Calculated properties

Task: estimate the HSE06 result for Ca substituting for La in La2Ir4GaSi3 (space group C222) (1 in 6).
Answer: density of states within about 0.4 eV of the Fermi level 0.398 states/eV per atom

Task: estimate the optPBE-vdW result for cobalt replacing titanium in rock-salt TiC (space group Fm3̄m) (1 in 16).
Answer: density of states within about 0.4 eV of the Fermi level 0.254 states/eV per atom